Computed values

* reaction of VCl$_{4}$ with Si$_{2}$H$_{6}$ to form V(SiH$_{3}$)Cl$_{3}$ and SiH$_{3}$Cl in the gas phase: PBE0-D3(BJ) on a saddle from the learned potential OrbMol-v2 (remark: not checked against measurements; DFT didn't confirm this saddle) relative electronic energy of the doublet TS (separated reactants = 0) 128.2 kJ mol⁻¹
* third TS in the Si-Ge bond-breaking reaction between HF$_{2}$⁻(aq) and the SiGe model cluster Si(GeH$_{3}$)(OH)$_{2}$-GeH$_{3}$, 2 further explicit waters, etchant at 1 mol/L, associative path; at this point: 3 H transfers: ωB97M-V/SMD//B3LYP-D4 partial charge on the central Si from IAO population analysis 1.59 e, IAO partial charge of the leaving germanium atom -0.11 e
* amorphous indium gallium oxide with an atomic In:Ga ratio of 1:2, Ga atom (bonded to 3 O and 1 H; to 4 O without the defect; 1.69 Å from the defect) at an O vacancy holding two H (charge +2; as one H on metal and a hydroxyl; the missing O was bonded to 2 Ga; nearest metals Ga at 1.8 Å, Ga at 2.0 Å, Ga at 2.7 Å, In at 3.3 Å and In at 3.5 Å): HSE06 on r2SCAN geometries (remark: such values missed their lab check; a learned potential made the glass) ⁷¹Ga C_Q -26.9 MHz
* methylated silica glass (SiCOH) with three Si atoms per methyl group (simulation cell Si$_{30}$C$_{10}$O$_{55}$H$_{30}$), one NH3 molecule, transition-state geometry, bottleneck of one simulation cell, centered 1.11 Å from the nearest atom of the unperturbed host, shortest guest–host contact 2.08 Å (H···H): r2SCAN+rVV10 (remark: the glass is a bond-switching model; a lower path may be missing; the top is approximate, as no saddle converged) highest harmonic frequency of the guest (host atoms fixed) 3590 cm-1, 2nd highest harmonic vibrational wavenumber of the guest in the rigid glass 3580 cm-1, rigid-host harmonic frequency ω of guest mode 3 (in descending order of frequency) 3470 cm-1, 4th highest harmonic frequency from the guest-only partial Hessian 1650 cm-1, 5th highest harmonic frequency from the guest-only partial Hessian 1640 cm-1, 6th highest harmonic frequency from the guest-only partial Hessian 1090 cm-1
* AlAs, Ti hopping between interstitial positions, path: the lowest for long-range travel, charge +1: DFT-PBEsol (remark: not checked against measurements) lowest principal value of the migration dipole tensor, P$_{saddle}$ − ⟨P$_{ground}$⟩ with the ground state averaged over its orientations (positive when it dilates the lattice) 3.1 eV, intermediate principal value of the saddle-point elastic dipole tensor relative to the orientation-averaged ground state (positive = expansive) 6.7 eV, maximum eigenvalue of the elastic dipole difference P$_{saddle}$ − ⟨P$_{gs}$⟩, with ⟨ ⟩ the average over orientations (positive = expansive) 6.7 eV
* cubic AuAl$_{2}$ [#225], free-standing (100) nanofilm (thickness 1.7 nm), 11 atomic planes thick, aluminum outermost on each side: RPBE on rescaled r2SCAN geometries density of states at the Fermi level 0.473 states/(eV atom)
* m-ZrO$_{2}$, point defect Cl$_{O}$, at the O site with 3 Zr neighbors (average distance 2.09 Å), spin moment 1 μB in the +2 charge state and 0 μB in the +1 charge state: DFT-r2SCAN (remark: one charge is never the lowest (negative U); one charge would lose its carrier to a band; such barriers missed their lab check, and real ones can be far lower) height of the crossing point above the initial-state minimum in the configuration coordinate diagram, electron capture at q = +2 2.25 eV
* reaction Ru(acac)2(CO)2* → Ru(acac)(CO)2* + acac* on Al-terminated RuAl(100) precovered with 1.9 CH3CH(CH2)CH3 per nm², 1.61 nm² cell, acac: acetylacetonate: rev-vdW-DF2 (remark: this method missed its lab check on clean surfaces' barriers; any barrier to entering the layer is left out) E$_{a}$,app (from the gas-phase reactant) -4.23 eV
* gaseous V(SMe)4, name: tetrakis(methanethiolato)vanadium: ωB97M-V//ωB97X-D3(BJ) cation relaxation energy (E$_{relaxed}$ − E$_{neutral}$ geometry) -0.46 eV, change in anion energy upon geometry optimization from the neutral structure -0.54 eV
* Cl_O defect in amorphous InGaZnO$_{4}$ with a low mass density of 5.24 g cm⁻³, averaged across sites: DFT-HSE06 (remark: a learned potential made the glass; not checked against measurements; only 4 of 8 sites gave a value; a lower hop is often missed; one hop doesn't show how mobile it is; the sites that gave a value needn't be typical) minimum migration barrier for a single Cl hop in the +1 charge state 1.49 eV
* reactant complex of the gas-phase ligand exchange AlHCl2 + AlH3 → AlH2Cl + AlH2Cl, total electron spin 0: PW6B95-D3(BJ)//ωB97X-D3(BJ) (remark: not checked against measurements) 298 K enthalpy referenced to the isolated reactants -129.9 kJ mol⁻¹
* short-circuited Pt/BaTiO$_{3}$/Pt heterostructure (tetragonal P4mm film, all layers (001)-oriented), 17 cation monolayers, TiO$_{2}$ terminal planes, fcc Pt metal strained in-plane to the ferroelectric, atomically sharp single-domain model: self-consistent HSE06 on r2SCAN+rVV10 geometries (remark: not checked against measurements; carriers spilled into the film in r2SCAN+rVV10, so barriers and fields reflect a pinned band edge, not the interface; sensitive to the k-mesh; a hybrid is unreliable in the metal) out-of-plane internal field E$_{int}$ in the film (positive if parallel to the polarization) -2.9 MV/cm
* In–P bond scission in InCl$_{2}$(H$_{2}$O)-PH$_{2}$, a molecular model of InP, via acidic hydrolysis with H$_{3}$O⁺ in water, 3 more waters included explicitly, 1 mol dm⁻³ etchant, proceeds by hydrolysis: ωB97M-V/SMD//B3LYP-D4 (remark: this method missed its lab check; the metal has fewer neighbors than in many solids, so may react far more easily than its film; the metal may hold too few waters; ωB97M-V's barriers on metals are below measured ones) ΔE‡_elec(gas) contribution to ΔG‡ (25 °C) -29.9 kJ mol⁻¹, contribution of implicit solvation to the free energy of activation at 25 °C 37.8 kJ mol⁻¹, ZPE part of the Gibbs barrier (25 °C) 0.1 kJ mol⁻¹, thermal enthalpy component of the free energy barrier at 25 °C -3.5 kJ mol⁻¹, entropic component of the activation free energy (−TΔS, 25 °C) 62.6 kJ mol⁻¹
* reaction Mo((CH3)3CN)2Cl2* → Mo((CH3)3CN)2Cl* + Cl* on Mo(110) precovered with 2.3 (CH3)3CN per nm², surface cell area 1.75 nm²: harmonic transition-state theory on rev-vdW-DF2 (remark: this method missed its lab check on clean surfaces' barriers; it may split as it lands; the saddle has no imaginary mode on a rigid slab; may be too fast, as any rise to the separated fragments isn't counted) log10(k$_{1}$/s⁻¹), forward step, T = 200 °C 11.1, log10(k$_{1}$/s⁻¹), forward step, T = 300 °C 11.4, log10(k$_{1}$/s⁻¹), forward step, T = 400 °C 11.6
* amorphous Hf0.5Zr0.5O2 on amorphous SiO2, Zr atom (bonded to 6 O at 2.03 to 2.49 Å; 3.9 Å from the defect's centre; 6.0 Å into the amorphous Hf0.5Zr0.5O2 from the interface) at interstitial H (charge +2; spin moment 1 μB; 5.0 Å into the amorphous Hf0.5Zr0.5O2 from the interface) in a stack: DFT-HSE06 (remark: one small model of the interface) Zr IAO charge (ground state) 1.64 e
* wurtzite GaN [P63mc], Sc on Ga's site next to a vacancy of Ga, charge -2, spin 1/2, about C1 symmetry, nucleus: N with 3 Ga at 1.92 to 1.93 Å, with the most spin: PBEsol on HSE06 geometries ¹⁴N isotropic hyperfine coupling constant 23.9 MHz, dipolar hyperfine coupling T of ¹⁴N (A∥ = A$_{iso}$ + 2T) 28.4 MHz, ¹⁴N NQCC 2.18 MHz, N↑ − N↓ in the atom's Voronoi cell 0.624 electrons
* gaseous ScOF, name: fluorooxoscandium: G0W0@ωB97X-D3(BJ)//ωB97X-D3(BJ) (remark: not checked against measurements) negative of the energy of occupied level 7 relative to vacuum, counted from the highest, degenerate levels grouped 38.9 eV
* gaseous Ti(SiMe3)(OMe)3, name: trimethoxo(trimethylsilyl)titanium: binary-encounter-Bethe (BEB) theory on G0W0 levels//ωB97X-D3(BJ) (remark: not checked against measurements) total electron-impact ionization cross section at 50 eV 30.9 Å², total electron-impact ionization cross section at 70 eV 32.8 Å², total electron-impact ionization cross section at 100 eV 32.0 Å², total electron-impact ionization cross section at 200 eV 25.5 Å², total electron-impact ionization cross section at 500 eV 15.1 Å², total electron-impact ionization cross section at 1000 eV 9.15 Å²
* bare cubic TaN(100), distorted, F atom (bonded to Ta of the surface) of reacted CF (split into C (on N and Ta) and F (on Ta)), coverage 0.65 per nm²: r2SCAN ΔSCF on r2SCAN+rVV10 geometries (remark: its lab check passed, but had no case like this; the thin slab distorts; the surface is metastable, as it has a lower form; the slab is probably too thin, so it may be 0.4 eV off; other products may be lower) F 1s core-level binding energy (CLBE, Fermi-level reference, aligned to one measured peak) 684.30 eV
* a-In–Ga–Zn–O with cation ratio In:Ga:Zn = 5:1:6, O atom (bonded to 2 In and 2 Zn; 3.53 Å from the defect) at an O vacancy holding two H (charge +2; as one H on metal and a hydroxyl; the missing O was bonded to 4 Zn; nearest metals Zn at 1.9 Å, Zn at 1.9 Å, Zn at 2.0 Å, Zn at 2.0 Å and Ga at 3.6 Å): LAK on r2SCAN geometries (remark: such values missed their lab check; a learned potential made the glass) C_Q(¹⁷O) -1.69 MHz
* low quartz (SiO$_{2}$), Zr$_{Si}$-As$_{Si}$ associate, total spin moment of 1 μB in the 0 charge state and 0 μB in the -1 charge state: DD-r2SCAN + one-dimensional multiphonon theory with HSE06 coupling (remark: one charge is never the lowest (negative U); such values missed their lab check badly, and real capture can be far faster) electron-capture cross section of the 0 charge state at 300 K, direct multiphonon process 1.5e-23 cm²
* the product complex of the gas-phase protolysis HfF3I + HI → HfF2I2 + HF, singlet: PBE0-D3(BJ)//ωB97X-D3(BJ) (remark: not checked against measurements) 298 K enthalpy referenced to the isolated reactants 1.4 kJ mol⁻¹
* clean monoclinic HfO$_{2}$($\bar{1}$11), ordered monolayer of the sulfonic acid C4H10O3S (R-SO3H → RSO3* + H*, R = butyl, H* on a surface anion), coverage 2.29 molecules nm⁻², 1 per surface cell: BEEF-vdW on rev-vdW-DF2 geometries (remark: this kind of calculation missed its lab check; such changes were mostly too negative) vacuum level shift ΔE$_{vac}$ on coating, excluding band bending -1.55 eV
* the aqueous reaction HF + Zn(OH)(SeH)(H2O)2 → ZnF(OH)(H2O)2 + SeH2, undissociated molecules at 1 mol/L in pure water, no explicit solvent: ωB97M-V/SMD//B3LYP-D4 (remark: checked against only a few measurements; the continuum hydrates HF too weakly) change in Gibbs energy on reaction at 25 °C 9.9 kJ mol⁻¹, ΔE$_{rxn}$ (electronic) 23.6 kJ mol⁻¹
* amorphous In-Ga-Zn oxide (In:Ga:Zn = 1:4:1), O atom (bonded to 1 In and 2 Ga; 2.83 Å from the defect) (the higher in shift of 2 such) at interstitial H (charge -1; as H on metal; nearest metals Ga at 1.6 Å, Zn at 2.7 Å, Ga at 3.1 Å, Ga at 3.2 Å and Zn at 3.3 Å): DFT-r2SCAN (remark: not checked against measurements; a learned potential made the glass; usually not the lowest form at this charge; without the cell's charged background, about 0.2 eV higher per unit of positive charge; with the core hole its sign may differ) initial-state O 1s core-level shift (CLS) from the mean O binding energy in the defect-free film -0.04 eV, O 1s BE shift (initial state only, same atom, defective minus pristine) -0.34 eV
* first transition state in water of acid Si-O bond hydrolysis in Si(OH)$_{3}$-OSi(OSiH$_{3}$)$_{3}$, cluster model of SiO$_{2}$, with H$_{3}$O⁺, 3 further explicit waters, etchant at 1 mol/L, associative path; at this point: Si-O forms and H transfer: ωB97M-V/SMD//B3LYP-D4 Wiberg bond index of the Si–O bond to the leaving group 0.45, partial charge on the central Si from IAO population analysis 1.88 e, IAO partial charge of the leaving oxygen atom -0.88 e, Si-O Wiberg bond order (forming bond) 0.36
* hafnon (HfSiO$_{4}$), point defect Co$_{Hf}$, charge -2, spin 3/2, about Cs symmetry, nucleus: O with 1 Si at 1.60 Å and 1 Hf at 2.04 Å, 2.39 Å from the atom with the most spin: DFT-HSE06 oxygen-17 hyperfine interaction tensor eigenvalue closest to zero -4.74 MHz, oxygen-17 hyperfine interaction tensor eigenvalue with the middle absolute value -4.90 MHz, ¹⁷O HFC principal value A$_{ii}$ (greatest in magnitude) -10.5 MHz, core-polarization contribution to the ¹⁷O isotropic hyperfine coupling constant 0.94 MHz
* IrO2 [P42/mnm], rutile-type structure, in shear on (001) along [010], other stresses relaxed: DFT-r2SCAN (remark: run without spin, though a magnetic state lies lower at the highest stress) strain along the plane normal under 1.4% shear 0.0 %, strain along the plane normal under 3.5% shear 0.0 %, strain along the plane normal under 7% shear -0.1 %, strain along the plane normal under 10.5% shear -0.2 %, strain along the plane normal under 14% shear -0.3 %, strain along the plane normal under 17.5% shear -0.5 %
* a-In–Ga–Zn–O with cation ratio In:Ga:Zn = 1:1:2, Zn atom (neighbours O at 1.93, 1.94 and 2.18 Å; H at 1.61 Å; nearest metal Ga at 2.93 Å; 1.61 Å from the defect) at two interstitial H from a split H2 (charge 0; as one H on metal and a hydroxyl; the metals nearest to either H are Zn at 1.6 Å, Zn at 2.5 Å, In at 2.6 Å, In at 2.6 Å and In at 2.8 Å): DFT-r2SCAN (remark: not checked against measurements; a learned potential made the glass; with the core hole its sign may differ) initial-state Zn 1s core-level shift (CLS) from the mean Zn binding energy in the defect-free film 0.06 eV, Zn 1s BE shift (initial state only, same atom, defective minus pristine) -0.65 eV
* amorphous In$_{2}$O$_{3}$, O atom (neighbours In at 2.13 Å (which has 6 O), In at 2.19 Å (6 O), In at 2.25 Å (6 O), In at 2.28 Å (6 O)), defect-free, melt-quenched sample 7: DFT-r2SCAN (remark: not checked against measurements; a learned potential made the glass) initial-state O 1s core-level shift (CLS) from the mean O binding energy in the defect-free film -0.27 eV
* the aqueous equilibrium [MoO(OH)3(H2O)] + NH2OH ⇌ [MoO(NH2OH)(OH)3(H2O)], ligand, in any protonation state: hydroxylamine: PBE0-D3(BJ)/SMD//B3LYP-D4 with 12 explicit outer waters (remark: not checked against measurements, and ωB97M-V/SMD's mean absolute error on binding constants is 2.5 log units) log K value for the reaction at 25 °C 3.9
* a-In–Ga–Zn–O with cation ratio In:Ga:Zn = 2:1:2, O atom (bonded to 2 In and 1 Zn at 1.92 to 2.13 Å), defect-free, melt-quenched sample 6: DFT-r2SCAN (remark: such values missed their lab check; a learned potential made the glass) C_Q(¹⁷O) 2.85 MHz, quadrupolar asymmetry parameter η$_{Q}$ 0.46